Computed values

* γ′-TaCo3: the RPA on formation and cohesion (on r2SCAN's orbitals) RPA atomization energy per atom 5.30 eV atom⁻¹
* hexagonal Ca2Rh12Sn7 [P-6]: the RPA on formation and cohesion (on r2SCAN's orbitals) RPA atomization energy per atom 4.95 eV atom⁻¹
* distorted infinite-layer CaFeO2: the RPA on formation and cohesion (on r2SCAN's orbitals) RPA atomization energy per atom 4.96 eV atom⁻¹
* hexagonal Sc5Sn3 [P63/mcm]: the RPA on formation and cohesion (on r2SCAN's orbitals) RPA atomization energy per atom 4.46 eV atom⁻¹
* trigonal Fe2Co3Ge [P-3m1]: the RPA on formation and cohesion (on r2SCAN's orbitals) RPA atomization energy per atom 4.30 eV atom⁻¹
* Zr2Al4C5 [R-3m]: the RPA on formation and cohesion (on r2SCAN's orbitals) RPA atomization energy per atom 6.03 eV atom⁻¹
* tetragonal Fe5Co4 [I4/mmm]: the RPA on formation and cohesion (on r2SCAN's orbitals) RPA atomization energy per atom 4.36 eV atom⁻¹
* monoclinic Hf3Zr2N4 [C2/m]: the RPA on formation and cohesion (on r2SCAN's orbitals) RPA atomization energy per atom 7.18 eV atom⁻¹
* rhombohedral Ga2SnBr6 [R3]: the RPA on formation and cohesion (on r2SCAN's orbitals) RPA atomization energy per atom 2.60 eV atom⁻¹
* monoclinic ordered TiGe0.25Si0.75 [P21/m]: the RPA on formation and cohesion (on r2SCAN's orbitals) RPA atomization energy per atom 5.12 eV atom⁻¹
* hexagonal TiAs [P63/mmc]: the RPA on formation and cohesion (on r2SCAN's orbitals) RPA atomization energy per atom 4.67 eV atom⁻¹
* D022 TiAl3 [I4/mmm]: the RPA on formation and cohesion (on r2SCAN's orbitals) RPA atomization energy per atom 3.97 eV atom⁻¹
* cubic Cd2TiO4 [Fd-3m]: the RPA on formation and cohesion (on r2SCAN's orbitals) RPA atomization energy per atom 4.41 eV atom⁻¹
* hexagonal Zr2NbB6 [P6/mmm]: the RPA on formation and cohesion (on r2SCAN's orbitals) RPA atomization energy per atom 6.78 eV atom⁻¹
* monoclinic Fe2Co5 [C2/m]: the RPA on formation and cohesion (on r2SCAN's orbitals) RPA atomization energy per atom 4.26 eV atom⁻¹
* antiperovskite Mg3AsN [Pm-3m]: the RPA on formation and cohesion (on r2SCAN's orbitals) RPA atomization energy per atom 3.24 eV atom⁻¹